{"formula": "SnCO₄", "sg": "I4̄, #82", "xc": "GGA-PBEsol", "calculated band gap Eg [eV]": 2.53}
{"formula": "NbPtSe₂Te₂", "sg": "P2/m, #10", "case": "at 0.5 GPa", "xc": "PBE+D3(BJ)", "calculated band gap Eg [eV]": 0.00}